compound; system; functional; remark; result
hydrogenated amorphous silicon carbide (SiC:H) with 42% H (modelled as Si40C44H60); reaction Si-C + H2O → Si-OH + H-C of one molecule with one Si-C bond, at one 1.9 Å bond picked for a low transition state, with the attacked Si bonded to 4 C, and the leaving C to 4 Si at angles of 86°, 121° and 122° to the bond, at the transition state; r2SCAN+rVV10; the glass is a bond-switching model; "net Bader charge of the silicon atom under attack 2.80 e; Bader charge q(C) of the leaving atom -2.56 e; net atomic charge of the molecule's O from Bader analysis -1.34 e; Bader charge of the transferred hydrogen 0.44 e"
hydrogenated amorphous silicon, with 10% H (modelled as H12Si108); reaction Si-Si + H2 → Si-H + H-Si of one molecule with one Si-Si bond, at one 2.37 Å bond picked for a low transition state, with the attacked Si bonded to 4 Si, and the leaving Si to 4 Si at angles of 84°, 121° and 131° to the bond, before the molecule comes; r2SCAN+rVV10; a learned potential made the glass; "net Bader charge of the silicon atom under attack 0.00 e; Bader charge q(Si) of the leaving atom 0.04 e"
porous organosilicate glass (SiCOH) with a CH3:Si ratio of 2:3 (Si27C18O45H54 model); reaction Si-O + HF → Si-F + H-O of one molecule with one Si-O bond, at one 1.62 Å bond picked for a low transition state, with the attacked Si bonded to 3 O and 1 C, and the leaving O to 2 Si at an angle of 136° to the bond, at the transition state; r2SCAN+rVV10; "the glass is a bond-switching model; the highest of 2 saddles"; "net Bader charge of the silicon atom under attack 3.14 e; Bader charge q(O) of the leaving atom -1.57 e; net atomic charge of the molecule's F from Bader analysis -0.82 e; Bader charge of the transferred hydrogen 0.70 e"
FSG (SiOF) with 7 at.% F (modeled as Si36F8O68); reaction Si-O + H2 → Si-H + H-O of one molecule with one Si-O bond, at one 1.62 Å bond picked for a low transition state, with the attacked Si bonded to 1 F and 3 O, and the leaving O to 2 Si at an angle of 135° to the bond, at the transition state; r2SCAN+rVV10; the glass is a bond-switching model; "net Bader charge of the silicon atom under attack 3.22 e; Bader charge q(O) of the leaving atom -1.53 e; partial charge (Bader) on the attacking H of the molecule -0.49 e; Bader charge of the transferred hydrogen 0.45 e"
Si36N22C28H54 model of a-SiCN:H at 39 at% H; reaction Si-CH3 + HBr → Si-Br + CH4 of one molecule with one Si-CH3 bond, at one 1.87 Å bond picked for a low transition state, with the attacked Si bonded to 1 N and 3 C, and the leaving C to 3 H and 1 Si at angles of 111°, 111° and 112° to the bond, at the transition state; r2SCAN+rVV10; "the glass is a bond-switching model; the highest of 2 saddles; a higher saddle may lie on the way"; "net Bader charge of the silicon atom under attack 2.84 e; Bader charge q(C) of the leaving atom -0.69 e; net atomic charge of the molecule's Br from Bader analysis -0.59 e; Bader charge of the transferred hydrogen 0.30 e"
amorphous silicon oxycarbide with 9% C and no H (modelled as Si42C10O64); reaction Si-O + H2O → Si-OH + H-O of one molecule with one Si-O bond, at one 1.63 Å bond picked as typical, with the attacked Si bonded to 3 O and 1 C, and the leaving O to 2 Si at an angle of 139° to the bond, at the transition state; r2SCAN+rVV10; "the glass is a bond-switching model; other bonds change too; the highest of 3 saddles"; "net Bader charge of the silicon atom under attack 3.04 e; Bader charge q(O) of the leaving atom -1.54 e; net atomic charge of the molecule's O from Bader analysis -1.45 e; Bader charge of the transferred hydrogen 0.68 e"
OSG network (SiCOH) of composition Si32C16O48H32 whose bridging units are 25% CH2; reaction Si-C + HF → Si-F + H-C of one molecule with one Si-C bond, at one 1.86 Å bond picked as typical, with the attacked Si bonded to 2 O and 2 C, and the leaving C to 2 H and 2 Si at angles of 108°, 110° and 118° to the bond, with the molecule beside it, before it reacts; r2SCAN+rVV10; the glass is a bond-switching model; "net Bader charge of the silicon atom under attack 3.04 e; Bader charge q(C) of the leaving atom -1.39 e; net atomic charge of the molecule's F from Bader analysis -0.79 e; Bader charge of the transferred hydrogen 0.76 e"
amorphous silicon nitride with 20 at.% incorporated H (SiN:H, simulated as Si44N62H26); reaction Si-N + CH3OH → Si-OCH3 + H-N of one molecule with one Si-N bond, at one 1.79 Å bond picked for a low transition state, with the attacked Si bonded to 1 H and 3 N, and the leaving N to 1 H and 2 Si at angles of 119° and 126° to the bond, at the transition state; r2SCAN+rVV10; the glass is a bond-switching model; "net Bader charge of the silicon atom under attack 3.02 e; Bader charge q(N) of the leaving atom -1.85 e; net atomic charge of the molecule's O from Bader analysis -1.32 e; Bader charge of the transferred hydrogen 0.62 e"
amorphous SiOₓ with x = 1.5 (modelled as Si44O66); reaction Si-Si + HF → Si-F + H-Si of one molecule with one Si-Si bond, at one 2.42 Å bond picked for a low transition state, with the attacked Si bonded to 2 O and 2 Si, and the leaving Si to 2 O and 2 Si at angles of 101°, 105° and 125° to the bond, at the transition state; r2SCAN+rVV10; "the glass is a bond-switching model; other bonds change too"; "net Bader charge of the silicon atom under attack 1.90 e; Bader charge q(Si) of the leaving atom 1.86 e; net atomic charge of the molecule's F from Bader analysis -0.73 e; Bader charge of the transferred hydrogen -0.38 e"
a-SiO2 (1 OH per 6 Si, Si36O75H6 supercell); reaction Si-O + H2O → Si-OH + H-O of one molecule with one Si-O bond, at one 1.62 Å bond picked as typical, with the attacked Si bonded to 4 O, and the leaving O to 2 Si at an angle of 142° to the bond, in the product; r2SCAN+rVV10; the glass is a bond-switching model; "net Bader charge of the silicon atom under attack 3.24 e; Bader charge q(O) of the leaving atom -1.49 e; net atomic charge of the molecule's O from Bader analysis -1.47 e; Bader charge of the transferred hydrogen 0.66 e"
SiO2 with an amorphous structure; reaction Si-O + HBr → Si-Br + H-O of one molecule with one Si-O bond, at one 1.6 Å bond picked as typical, with the attacked Si bonded to 4 O, and the leaving O to 2 Si at an angle of 165° to the bond, in the product; r2SCAN+rVV10; "a learned potential made the glass; the attacked bond doesn't fully break"; "net Bader charge of the silicon atom under attack 3.16 e; Bader charge q(O) of the leaving atom -1.55 e; net atomic charge of the molecule's Br from Bader analysis -0.69 e; Bader charge of the transferred hydrogen 0.69 e"
amorphous SiOCN with 11 at.% H (Si40O40N18C10H14 model); reaction Si-C + HF → Si-F + H-C of one molecule with one Si-C bond, at one 1.88 Å bond picked as typical, with the attacked Si bonded to 2 O, 1 N and 1 C, and the leaving C to 2 H and 2 Si at angles of 106°, 106° and 129° to the bond, with the molecule beside it, before it reacts; r2SCAN+rVV10; the glass is a bond-switching model; "net Bader charge of the silicon atom under attack 3.11 e; Bader charge q(C) of the leaving atom -1.50 e; net atomic charge of the molecule's F from Bader analysis -0.80 e; Bader charge of the transferred hydrogen 0.75 e"
Si46N32C26H28 model of a-SiCN:H at 21 at% H; reaction Si-C + HF → Si-F + H-C of one molecule with one Si-C bond, at one 1.91 Å bond picked as typical, with the attacked Si bonded to 2 N and 2 C, and the leaving C to 4 Si at angles of 98°, 118° and 137° to the bond, with the molecule beside it, before it reacts; r2SCAN+rVV10; the glass is a bond-switching model; "net Bader charge of the silicon atom under attack 2.80 e; Bader charge q(C) of the leaving atom -2.68 e; net atomic charge of the molecule's F from Bader analysis -0.79 e; Bader charge of the transferred hydrogen 0.69 e"
amorphous phosphosilicate with a 1:8 phosphorus-to-silicon atom ratio (represented by Si32P4O74); reaction Si-O + H2O → Si-OH + H-O of one molecule with one Si-O bond, at one 1.63 Å bond picked for a low transition state, with the attacked Si bonded to 4 O, and the leaving O to 2 Si at an angle of 126° to the bond, with the molecule beside it, before it reacts; r2SCAN+rVV10; the glass is a bond-switching model; "net Bader charge of the silicon atom under attack 3.26 e; Bader charge q(O) of the leaving atom -1.63 e; net atomic charge of the molecule's O from Bader analysis -1.22 e; Bader charge of the transferred hydrogen 0.62 e"
BPSG with an atomic ratio B:P:Si = 3:2:14 (modeled as Si28B6P4O75); reaction Si-O + NH3 → Si-NH2 + H-O of one molecule with one Si-O bond, at one 1.65 Å bond picked for a low product, with the attacked Si bonded to 4 O, and the leaving O to 1 P and 1 Si at an angle of 137° to the bond, with the molecule beside it, before it reacts; r2SCAN+rVV10; the glass is a bond-switching model; "net Bader charge of the silicon atom under attack 3.27 e; Bader charge q(O) of the leaving atom -1.59 e; net atomic charge of the molecule's N from Bader analysis -1.37 e; Bader charge of the transferred hydrogen 0.48 e"
amorphous hydrogenated silicon-rich nitride (SiN:H) with 13 atomic percent hydrogen (simulation cell Si52N56H16); reaction Si-Si + H2O → Si-OH + H-Si of one molecule with one Si-Si bond, at one 2.6 Å bond picked for a low transition state, with the attacked Si bonded to 2 N and 2 Si, and the leaving Si to 1 N and 3 Si at angles of 109°, 112° and 126° to the bond, at the transition state; r2SCAN+rVV10; the glass is a bond-switching model; "net Bader charge of the silicon atom under attack 2.10 e; Bader charge q(Si) of the leaving atom 0.97 e; net atomic charge of the molecule's O from Bader analysis -1.37 e; Bader charge of the transferred hydrogen 0.40 e"